Simulation summary

Compound, Symmetry, Case, Method, Ionization energy [eV]
AlBN2, P3m1, "(11-20) surface, 8.6 Å film", WC, 5.19